DFT results

Within r²SCAN, hexagonal Dy-Cu-Al compound DyCuAl (P-62m) is found to have a density of states within about 0.2 eV of the Fermi energy of 1.078 states/eV per atom, a near-EF spin polarization of -47.50 % and a max. atomic spin moment ms of 4.914 μB.
Within LDA, the (110) surface of Zr2TaRh (P4/mmm) (9.3 Å film) is found to have a work function φ of 4.2 eV.
Bi substituting for Ge (Bi_Ge) in monoclinic GeSi4C4Sn (Cm) (1 in 5) was studied in PBEsol, where its energy of substitution equals 1.8 eV.
Within HSE06, Cl substituting for Te (Cl_Te) (site 2 of 2) in orthorhombic La4AsTe3 (Cmmm) (1 in 12) is found to have a density of states within about 0.4 eV of the Fermi energy of 0.425 states/eV per atom.